First-principles data

Q: What does r2SCAN+rVV10 give for NaBH4 (P42/nmc)?
A: The net spin moment is 0.0 μB/atom.

Q: What does Boltzmann equation in PET-MAD, on a structure that the potential relaxed and DFT didn't give for K3NaLi2P18 (P1) (temperature: 300)?
A: The Tr(κL)/3 at 300 K (BTE, ML interatomic potential) is 0.31 W/mK, the highest principal lattice thermal conductivity at 300 K from the Peierls–Boltzmann equation with a machine-learned force field is 0.33 W/mK, the lattice contribution to the thermal conductivity at 300 K, minimized over direction (Boltzmann equation, ML interatomic potential) is 0.28 W/mK, the κph anisotropy ratio (max/min, 300 K, MLFF + BTE) is 1.20, the average lattice thermal conductivity without isotope scattering at 300 K from the Boltzmann transport equation with a machine-learned interatomic potential is 0.31 W/mK and the average fractional linewidth Γ/ω at T = 300 K from the phonon BTE with an ML potential is 6.91 %.

Task: estimate the r2SCAN result for LiZr2ON2 (I4/mmm) (spin-orbit: if heavy).
Answer: minimum over directions of the phonon-limited resistivity ρ at 300 K (r2SCAN, with SOC correction if any) 22.29 μΩ·cm, ratio of worst-direction to best-direction resistivity in r2SCAN, after any SOC correction 3.13, phonon-limited resistivity at 77 K from the Ziman formula (r2SCAN, including any spin-orbit correction) 2.56 μΩ·cm, temperature coefficient of the phonon-limited resistivity at 300 K 0.434 % per K, electron transport relaxation time τtr at 300 K (Drude model, r2SCAN, incl. any SOC correction) 6.3 fs and unscreened plasma frequency (r2SCAN, spin-orbit corrected where applicable) 5.20 eV

Task: estimate the r2SCAN result for HgSiSb2 (I-42d).
Answer: volumetric mass density 6.47 g cm⁻³, energy above the lowest-energy combination of other phases 107 meV atom⁻¹, energy of cohesion 2.44 eV atom⁻¹ and total density of states (TDOS) at EF 0.00 per eV per atom

Q: What does r2SCAN with the gap of HSE06, with independent particles give for ZnAl2SiN4 (Pmn2_1)?
A: The max. principal optical refractive index extrapolated to zero photon energy is 2.06 and the WDD single-effective-oscillator energy Eo is 10.0 eV.

Task: estimate the r2SCAN result for Mg3Sb (Pm-3m) (no spin).
Answer: heat of formation -0.2 eV atom⁻¹

Q: What does rev-vdW-DF2 give for TaF3 (Immm)?
A: The volume per atom is 13 Å³/atom.

Q: What does anisotropic Eliashberg theory in r2SCAN give for Ti3RuRh2SiP2 (Amm2) (spin-orbit: if heavy)?
A: The anisotropic Migdal–Eliashberg critical temperature Tc (r²SCAN, SOC-corrected where applicable) is 2.2 K.

Q: What does HSE06 give for MgSb2Te4 (R-3m)?
A: The calculated electronic band gap is 0.8 eV.

Task: estimate the r2SCAN, from the elastic constants result for NdLuSc2O6 (Pmc2_1).
Answer: polycrystalline P-wave velocity VP 6.56 km s⁻¹, S-wave velocity VS of the polycrystalline aggregate 3.56 km s⁻¹ and Debye temperature (TD) derived from the elastic tensor 509 K

Task: estimate the r2SCAN result for rock-salt ZnO (Fm-3m).
Answer: calculated Eg (direct) 3.01 eV
Measurements on ZnO (P63mc) find a band gap of 3.2 eV (300 K).

Task: estimate the r2SCAN+rVV10 result for the (01-12) surface of Sn5As2Te2 (P-3m1).
Answer: surface energy per unit area 0.4 J/m^2

Q: What does rev-vdW-DF2 give for Y3AlN2 (P6_3/mmc)?
A: The volumetric mass density is 4.88 g cm⁻³, the energy above the lowest-energy combination of other phases is 92 meV atom⁻¹ and the total density of states (TDOS) at EF is 0.37 per eV per atom.

Task: estimate the AMSET without the carriers' screening of phonons (r2SCAN's bands fitted to HSE06's, with spin-orbit coupling) result for sulvanite-type Cu3VTe4 (P-43m) (temperature: 600, bands: hse06, carriers: electrons, doping: 19).
Answer: electron mobility at 600 K (AMSET) 30 cm² V⁻¹ s⁻¹, AMSET-calculated n-type mobility at 600 K along the axis with the second-highest mobility 30 cm² V⁻¹ s⁻¹, POP share of the total electron scattering rate at 600 K (pure crystal) 90 %, 1/τ_POP (electrons, pure crystal, 600 K) 40.9 per ps, electron drift mobility μ computed using AMSET at a carrier density of 10¹⁹ cm⁻³ and 600 K 20 cm² V⁻¹ s⁻¹ and AMSET n-type conductivity at 600 K for n = 10¹⁹ cm⁻³ 33 S/cm

Q: What does r2SCAN give for TlMoBr4 (P2_1/c)?
A: The incompressibility is 13 GPa.

Task: estimate the r2SCAN+rVV10 result for BaY2Be2As4 (R-3m).
Answer: volumetric mass density 5.13 g cm⁻³, energy above the lowest-energy combination of other phases 165 meV atom⁻¹ and energy of cohesion 4.53 eV atom⁻¹

Q: What does r2SCAN give for CdTa2O6 (Pnma)?
A: The net spin moment is 0.0 μB/atom.

Q: What does r2SCAN give for Cu8Zn3GeS12 (Cm)?
A: The heat of formation is -0.5 eV atom⁻¹.

Q: What does HSE06 give for zinc-blende CdSe (F-43m)?
A: The heat of formation is -0.8 eV atom⁻¹.
In the lab, CdSe (α, P63mc) shows a formation enthalpy of -136.6 kJ/mol, or -0.7079 eV/atom (298.15 K, emf).

Q: What does r2SCAN give for Mg4NiSi (Cmce)?
A: The calculated electronic band gap is 0.0 eV.

Q: What does G0W0 from r2SCAN (with r2SCAN's spin-orbit coupling added) give for Sn3Ta4O13 (R3m)?
A: The calculated direct QP gap (G₀W₀+SOC) is 4.06 eV and the calculated G₀W₀+SOC gap difference Eg(direct) − Eg(fundamental) is 0.04 eV.

Task: estimate the r2SCAN result for TlLa2NbW2O12 (C2/c).
Answer: volume per atom 15 Å³/atom

Task: estimate the r2SCAN+rVV10, for the best-conducting or the mean polarisation result for LuTiN2 (P4/nmm) (remark: above a zero of ε1 at 1.68 eV that is too damped to count).
Answer: energy ħω_pl of the lowest plasma resonance (highest-conductivity or mean polarisation) 14.29 eV

Task: estimate the r2SCAN result for the (10-11) surface of NaBiSe2 (R-3m).
Answer: surface energy per unit area 0.4 J/m^2